ordered In<sub>0.5</sub>Ga<sub>0.5</sub>N (I-42d) by r²SCAN -> pressure shift rate of the highest-frequency vibrational mode 5.7 cm-1/GPa, Grüneisen constant of the highest-frequency vibration 1.46, γ<sub>min</sub> for phonon modes with ω ≥ 50 cm-1 0.0, bulk modulus 166 GPa
Al<sub>2</sub>BaSi<sub>2</sub>O<sub>8</sub> (P-3m1) by r²SCAN (remark: has imaginary modes) -> wavenumber of the most imaginary phonon mode -132 1/cm, maximum phonon wavenumber 1258 1/cm, highest LO phonon frequency at Γ 1258 1/cm
TmNaS<sub>2</sub> (R-3m), p-type carriers by r²SCAN with spin–orbit coupling -> S (300 K, doping 1e+18 cm⁻³) 508 μV K⁻¹, S (300 K, doping 1e+19 cm⁻³) 316 μV K⁻¹, S (300 K, doping 1e+20 cm⁻³) 160 μV K⁻¹, S (300 K, doping 1e+21 cm⁻³) 82 μV K⁻¹
ordered Ba<sub>0.5</sub>Sr<sub>0.5</sub>WO<sub>4</sub> (I-4m2) by r²SCAN -> maximum Pockels coefficient r<sub>max</sub> 0.31 pm/V, (n³r)_max 1.48 pm/V, maximum electro-optic figure of merit n³r/ε (ε along the field) 0.21 pm/V
GeAsSe (Pnna), negative charge carriers (e⁻) by r²SCAN with spin–orbit coupling -> max. power factor/τ (T = 300 K) 16 ×10¹⁰ W/(m K² s), max. power factor/τ (T = 600 K) 35 ×10¹⁰ W/(m K² s), max. power factor/τ (T = 900 K) 43 ×10¹⁰ W/(m K² s)
WLa<sub>2</sub>O<sub>6</sub> (P2<sub>1</sub>2<sub>1</sub>2<sub>1</sub>), T = 600 K by r²SCAN -> κ<sub>L</sub> ∥ a (within one 100 nm grain) 1.4 W/m-K, grain-interior phonon thermal conductivity parallel to b at 100 nm grain size 1.3 W/m-K, grain-interior phonon thermal conductivity parallel to c at 100 nm grain size 1.3 W/m-K
PtBa<sub>2</sub> (R-3m) by r²SCAN+rVV10 -> average phonon frequency of the Ba atoms 74 1/cm, average phonon frequency of the Pt atoms 63 1/cm
C4H6AgN3 (I-42d) by r²SCAN -> ordinary refractive index 1.762, refractive index for light polarized along the c axis 1.712
CuBa<sub>2</sub>O<sub>2</sub>F<sub>2</sub> (I4/mmm), T = 300 K by r²SCAN -> κ<sub>lat</sub> (a axis) 4.4 W/m-K, b-axis lattice thermal conductivity 4.4 W/m-K, c-axis phonon thermal conductivity k<sub>ph</sub> 1.8 W/m-K
Ba2CoInO5 (P21), at 300 K by r²SCAN+U -> cubic anharmonicity of the forces at classical thermal amplitudes as a percentage of the harmonic term 21, percent 4-phonon contribution to τ⁻¹ of heat-carrying phonons 5, percentage of κ<sub>lat</sub> carried by phonon coherences 12
CaHAsO<sub>4</sub>·2H<sub>2</sub>O (Cc), p-type carriers by HSE06 with spin–orbit coupling (remark: The holes are so heavy that they may hop rather than move in bands, which the calculation assumes) -> S (900 K, doping 1e+18 cm⁻³) 840 μV K⁻¹, S (900 K, doping 1e+19 cm⁻³) 642 μV K⁻¹, S (900 K, doping 1e+20 cm⁻³) 444 μV K⁻¹, S (900 K, doping 1e+21 cm⁻³) 244 μV K⁻¹
SiO<sub>2</sub> (R-3), negative charge carriers (e⁻) by r²SCAN with spin–orbit coupling -> S (900 K, doping 1e+18 cm⁻³) -573 μV K⁻¹, S (900 K, doping 1e+19 cm⁻³) -376 μV K⁻¹, S (900 K, doping 1e+20 cm⁻³) -187 μV K⁻¹
MgGaMoO4 (Imma), at 600 K by r²SCAN+U -> cubic anharmonicity of the forces at classical thermal amplitudes as a percentage of the harmonic term 23, percent 4-phonon contribution to τ⁻¹ of heat-carrying phonons 6, percentage of κ<sub>lat</sub> carried by phonon coherences 4
InZnAgSe<sub>3</sub> (Cm), negative charge carriers (e⁻) by HSE06 with spin–orbit coupling -> S (900 K, doping 1e+18 cm⁻³) -362 μV K⁻¹, S (900 K, doping 1e+19 cm⁻³) -182 μV K⁻¹, S (900 K, doping 1e+20 cm⁻³) -64 μV K⁻¹
HoZn2 (Imma) by r²SCAN -> root-mean-square Fermi velocity 0.52 ×10⁶ m/s, logarithmic moment ω<sub>ln</sub> of the Eliashberg function 11 meV, ħω̄_2 13 meV, λ⟨ω²⟩ 77 meV², energy below which phonons contribute 50% of the EPC constant λ 11 meV, highest phonon energy ħω_max 26 meV
zincblende BeTe by r²SCAN -> pressure shift rate of the highest-frequency vibrational mode 10.9 cm-1/GPa, Grüneisen constant of the highest-frequency vibration 1.42, γ<sub>min</sub> for phonon modes with ω ≥ 50 cm-1 1.42, bulk modulus 59 GPa; vs experiment: bulk modulus = 66.8 GPa
Hf3Pt4Bi2Sb2 (I-42m), electrons by HSE06 with spin–orbit coupling -> S (900 K, doping 1e+18 cm⁻³) -309 μV K⁻¹, S (900 K, doping 1e+19 cm⁻³) -305 μV K⁻¹, S (900 K, doping 1e+20 cm⁻³) -142 μV K⁻¹
Ta<sub>2</sub>Hf (P6<sub>3</sub>/mmc) by r²SCAN -> temperature coefficient of resistance (TCR) at 300 K 0.34 % per K, electrical resistivity at 77 K 28 μΩ-cm, electrical resistivity ρ at 300 K of a 8 nm wire oriented along the most favourable of the three axes 130 μΩ-cm, current-weighted electron mean free path at 300 K 1.0 nm, Drude relaxation time at 300 K 3.6 fs, electron thermal conductivity k<sub>e</sub> at 300 K (WF law) 5.6 W/m-K
IrAlSrO<sub>6</sub> (P312) by r²SCAN (remark: has imaginary modes; may be too low, without LO-TO splitting) -> maximum phonon wavenumber 754 1/cm
Bi<sub>2</sub>O<sub>2</sub>Se (I4/mmm), negative charge carriers (e⁻) by PBEsol on HSE06 bands with spin–orbit coupling (remark: The power factor isn't converged with the carriers' mesh of wavevectors) -> carrier drift mobility (300 K) 310 cm²/(V s), μ<sub>w</sub> (300 K) 31 cm²/(V s), diffusivity at 300 K 8.0 cm²/s, transport lifetime τ<sub>tr</sub> at 300 K 35 fs, acoustic-mode share of the electrical resistance to the nearest 5 per cent 0.00, 300 K effective mass for conductivity calculations 0.20 m_e
BiAuSeS (R3m), holes by r²SCAN with spin–orbit coupling (remark: The undoped crystal's own electrons and holes change the coefficient by 10 μV/K or more up to 10¹⁹ per cm³ at 600 K and up to 10²⁰ at 900 K, and the second set's often at heavier doping and lower temperature too. Those values, of which some even have their sign reversed, hang on the gap, and on giving electrons and holes the same relaxation time. r2SCAN usually makes a gap too narrow. HSE06 gives these bands a gap of 0.71 eV) -> S (600 K, doping 1e+18 cm⁻³) 11 μV K⁻¹, S (600 K, doping 1e+19 cm⁻³) 454 μV K⁻¹, S (600 K, doping 1e+20 cm⁻³) 352 μV K⁻¹, S (600 K, doping 1e+21 cm⁻³) 163 μV K⁻¹
Fe<sub>3</sub>BO<sub>3</sub>F<sub>3</sub> (P6<sub>3</sub>/m), T = 300 K by r²SCAN+U -> median phonon mean free path for heat conduction 33 nm, median speed of heat-carrying phonons 2.8 km/s, median lifetime of heat-carrying phonons 10 ps
Li6CoO4 (P42/nmc) by r²SCAN+U -> maximum phonon wavenumber 741 1/cm, highest LO phonon frequency at Γ 734 1/cm, average phonon wavenumber 409 1/cm, Debye temp. (from avg. phonon frequency) 784 K, widest gap in the phonon density of states 8 1/cm, ZPE 76.0 meV per atom
CuZn2(PO4)2 (P-1) by r²SCAN -> single-axis rms displacement u<sub>rms</sub> (Cu, 0 K) 0.042 Å, single-axis rms displacement u<sub>rms</sub> (Zn, 0 K) 0.043 Å, single-axis rms displacement u<sub>rms</sub> (P, 0 K) 0.039 Å, single-axis rms displacement u<sub>rms</sub> (O, 0 K) 0.056 Å